Within transition-state theory on ωB97M-V//PBE0-D3(BJ), the gas-phase reaction BH2(iPr) → BH3 + propene (remark: not checked against measurements; the saddle lies below the separated products) is found to have a log10 of the high-pressure rate constant in s⁻¹ (200 °C) of 3.7, a log10 of the high-pressure rate constant in s⁻¹ (300 °C) of 5.9 and a log10 of the high-pressure rate constant in s⁻¹ (400 °C) of 7.0. the gas-phase reaction SbH2Et → SbH3 + C2H4 was studied in transition-state theory on r2SCAN-D4//PBE0-D3(BJ) (remark: not checked against measurements), where its log10 of the high-pressure rate constant in s⁻¹ (200 °C) equals -11.2, its log10 of the high-pressure rate constant in s⁻¹ (300 °C) equals -6.9 and its log10 of the high-pressure rate constant in s⁻¹ (400 °C) equals -3.8. the gas-phase reaction ZnMe(iPr) → ZnHMe + propene was studied in transition-state theory on PBE0-D3(BJ) (remark: not checked against measurements), where its log10 of the high-pressure rate constant in s⁻¹ (200 °C) equals -7.6, its log10 of the high-pressure rate constant in s⁻¹ (300 °C) equals -3.9 and its log10 of the high-pressure rate constant in s⁻¹ (400 °C) equals -1.3. Within transition-state theory on CCSD(T)//PBE0-D3(BJ), the gas-phase reaction GaCl2(NHiPr) → GaHCl2 + HN=CMe2 (remark: not checked against measurements) is found to have a log10 of the high-pressure rate constant in s⁻¹ (200 °C) of -3.9, a log10 of the high-pressure rate constant in s⁻¹ (300 °C) of -0.9 and a log10 of the high-pressure rate constant in s⁻¹ (400 °C) of 1.2.